Simulation summary

Sr2SiO4 (strontium orthosilicate) (space group Fddd), (001) face, 6.4 Å thick by PBEsol+D3(BJ) (remark: doubtful: it includes the strain energy of another functional's geometry) -> surface energy per unit area 1.09 J/m2
CaAl4 (space group I4/mmm), substitutional La on the Ca site, 1-in-9 replacement by PBEsol -> substitution energy -0.80 eV
Hf2WGa2 (space group P4/mbm) by SevenNet-l3i5 (machine-learned potential) -> second-order elastic constant C44 54.69 GPa, Poisson's ratio (Voigt–Reuss–Hill average) 0.365, longitudinal sound velocity v_l (polycrystalline) 4.256 km s⁻¹, shear sound speed (polycrystalline) 1.959 km s⁻¹, elastic Debye temperature θ_D 251.1 K
TaPd6Al (space group P4/mmm), substitutional In on the Pd site (next to 4 Al and 8 Pd), 1-in-24 replacement by r2SCAN -> DOS within ~0.4 eV of E_F 0.442 states/eV per atom
Li2TlAsS4 (space group I-42m) by PET-MAD-S 1.6 (machine-learned potential) -> G_H 13.89 GPa, E_VRH 36.25 GPa, second-order elastic constant C11 56.19 GPa, second-order elastic constant C12 29.83 GPa, second-order elastic constant C13 20.13 GPa, second-order elastic constant C33 36.83 GPa
Ir12Ni3Ru (space group Immm) by PET-OMat-S (machine-learned potential) -> enthalpy of formation 0.00 eV per atom
VW2Si6 (space group Immm), (010) face, 3.9 Å thick by PBEsol -> magnetic moment 0.15 Bohr magnetons per atom
Pb2SnSeTe2 (space group P3m1), neutral Se-on-Sn antisite, 24-atom cell by B3LYP (remark: doubtful) -> calculated largest E_g near the Fermi energy 0.612 eV, calculated ε(lowest unoccupied) − ε(highest occupied) 0.612 eV
ordered WSe0.5Te1.5 (space group P2/m), nanosheet, 2 layers thick by HSE06 -> valence band maximum below the vacuum level 4.82 eV
Sr2PdZn (space group R3m), neutral native Zn interstitial, periodic cell with 28 atoms by PBEsol -> DOS within ~0.4 eV of E_F 0.633 states/eV per atom
Ga4AlBN4Sb2 (space group Cm) by MACE-MPA-0 (machine-learned potential) -> enthalpy of formation -0.10 eV per atom
Ta3MoAsP3 (space group Amm2), V substituting for Mo, 25% V by r2SCAN -> DOS within ~0.4 eV of E_F 0.304 states/eV per atom
CoNi2Au3Sn6 (space group C2/m), (100) surface, 6.3 Å film by PBEsol (remark: doubtful) -> DOS within ~0.2 eV of E_F 0.796 states/eV per atom
ScInZnSe3 (space group P21/m), (010) face, 3.9 Å thick by HSE06 -> valence band maximum below the vacuum level 6.12 eV
Sr2CdO3 (space group Imm2), substitutional Zn on the Cd site, 1-in-5 replacement by HSE06 -> calculated largest E_g near the Fermi energy 2.889 eV, calculated ε(lowest unoccupied) − ε(highest occupied) 2.889 eV
InBP2 (space group P3m1), (11-20) face, 7.2 Å thick by PBEsol -> valence band maximum below the vacuum level 5.02 eV